According to r²SCAN, CaRuCoAs<sub>2</sub> (space group I-4m2, tetragonal) has a density of states N(E) averaged over approximately E<sub>F</sub> ± 0.2 eV of 0.402 states/eV per atom. According to rMS-RPBEl, a (10-11) slab of Ca<sub>4</sub>Zn<sub>2</sub>Al (space group R-3m, rhombohedral) (8.7 Å thick film) has a density of states N(E) averaged over approximately E<sub>F</sub> ± 0.2 eV of 0.749 states/eV per atom. According to MS-PBEl, a (001) slab of PtBiSe (space group P2<sub>1</sub>3, cubic) (9.7 Å thick film) has a density of states N(E) averaged over approximately E<sub>F</sub> ± 0.2 eV of 0.408 states/eV per atom. According to r2SCAN+SOC, the (100) surface of Ti2TaW2Mo4 (space group C2/m) (6.4 Å film) has a density of states N(E) averaged over approximately E<sub>F</sub> ± 0.2 eV of 0.874 states/eV per atom.